Compound	Case	Functional	Remark	Result
saddle-point configuration for an inward O hop at the (Si,Ti)-terminated Ti₅Si₃(0001) surface	O overlayer of 10.4 nm⁻² (5/cell), least-bound adatom between its lowest-energy sites at depth ≤ 2.15 Å and at 2.15–4.3 Å, the rest remaining on the surface	rev-vdW-DF2	-	largest displacement of a host atom (in the cell, from all its O atoms together) 0.54 Å; strain energy of the host lattice (in the cell, from all its O atoms together) 1.69 eV
interstitial H in the Ti(0001) subsurface	areal hydrogen concentration 1.9 nm⁻², lowest-energy configuration with the atom 2.15–4.3 Å below the surface	rev-vdW-DF2	magnetic, but relaxed without spin	largest displacement of a host atom 0.07 Å; strain energy of the host lattice 0.04 eV